DFT results

Calculations on a Zn atom (bonded to 4 O at 1.88 to 2.16 Å) in a-InGaZnO₄ (cooling rate 3 K/ps) (defect-free, quenched sample 7) with r2SCAN (remark: such values missed their lab check; a learned potential made the glass; the sign means little, as η is near 1) yield a quadrupole coupling C_Q of ⁶⁷Zn of 29.1 MHz and a field-gradient asymmetry η of 0.99.

Calculations on a Zn atom (bonded to 4 O; 3.45 Å from the defect) at interstitial H (charge +1; as a hydroxyl; nearest metals Zn at 2.4 Å, Zn at 2.6 Å, Zn at 2.6 Å, In at 2.7 Å and In at 2.8 Å) in a-In-Zn-O (cation ratio In:Zn = 1:2) with HSE06 on r²SCAN geometries (remark: such values missed their lab check; a learned potential made the glass) yield a quadrupole coupling C_Q of ⁶⁷Zn of 22.6 MHz.

With LAK on r²SCAN geometries, we obtain for a Zn atom (bonded to 3 O and 1 H; to 4 O without the defect; 1.68 Å from the defect) at an O vacancy holding one H (charge -1; as H on metal; the missing O was bonded to 4 Zn; nearest metals Zn at 1.3 Å, Zn at 1.7 Å, Zn at 1.7 Å, Zn at 2.8 Å and In at 3.3 Å) in a-In-Zn-O (cation ratio In:Zn = 1:3) (remark: such values missed their lab check; a learned potential made the glass; it may ionize in a larger cell; metals trap two of the electrons, and in HSE06 such forms are almost never as stable as charge +1; includes a lasting rearrangement of the glass) a quadrupole coupling C_Q of ⁶⁷Zn of 10.2 MHz.

With r2SCAN, we obtain for a Zn atom (bonded to 4 O; 2.46 Å from the defect) at an O vacancy holding two H (charge +2; as one H on metal and a hydroxyl; the missing O was bonded to 1 In, 2 Ga and 1 Zn; nearest metals Zn at 1.8 Å, In at 2.0 Å, Ga at 2.4 Å, Ga at 2.8 Å and Ga at 3.2 Å) in amorphous oxide with a metal composition of In:Ga:Zn = 1:2:1 (remark: such values missed their lab check; a learned potential made the glass; includes a lasting rearrangement of the glass; the sign means little, as η is near 1) a quadrupole coupling C_Q of ⁶⁷Zn of 12.4 MHz and a field-gradient asymmetry η of 0.97.

Calculations on a Zn atom (bonded to 4 O; 3.95 Å from the defect) at an O vacancy (charge 0; the missing O was bonded to 3 In and 1 Zn; nearest metals In at 1.8 Å, Zn at 1.8 Å, In at 2.2 Å, In at 2.9 Å and Zn at 3.7 Å) in amorphous oxide with a metal composition of In:Ga:Zn = 1:1:2 with HSE06 on r²SCAN geometries (remark: such values missed their lab check; a learned potential made the glass) yield a quadrupole coupling C_Q of ⁶⁷Zn of 21.9 MHz.

Calculations on a Zn atom (bonded to 5 O; 3.62 Å from the defect) at an O vacancy holding one H (charge -1; as H on metal; the missing O was bonded to 4 Zn; nearest metals Zn at 1.7 Å, Zn at 2.1 Å, Zn at 2.2 Å, Zn at 2.7 Å and Ga at 3.1 Å) in a-Ga-Zn-O (cation ratio Ga:Zn = 1:5) with HSE06 on r²SCAN geometries (remark: such values missed their lab check; a learned potential made the glass; it may ionize in a larger cell; metals trap two of the electrons, and in HSE06 such forms are almost never as stable as charge +1; the sign means little, as η is near 1) yield a quadrupole coupling C_Q of ⁶⁷Zn of 21.6 MHz.

Calculations on a Zn atom (bonded to 4 O; to 5 O without the defect; 3.03 Å from the defect) at an O vacancy holding two H (charge 0; as two H on metals; the missing O was bonded to 1 In and 2 Zn; nearest metals Zn at 2.2 Å, In at 2.2 Å, Zn at 2.4 Å, In at 2.9 Å and Zn at 3.2 Å) in amorphous In-Ga-Zn oxide (In:Ga:Zn = 2:1:3) with r2SCAN (remark: such values missed their lab check; a learned potential made the glass) yield a quadrupole coupling C_Q of ⁶⁷Zn of -14.0 MHz and a field-gradient asymmetry η of 0.70.

Calculations on a Zn atom (bonded to 4 O at 1.93 to 2.00 Å) in amorphous oxide with a metal composition of In:Ga:Zn = 1:1:4 (defect-free, quenched sample 4) with LAK on r²SCAN geometries (remark: such values missed their lab check; a learned potential made the glass; the sign means little, as η is near 1) yield a quadrupole coupling C_Q of ⁶⁷Zn of 9.7 MHz.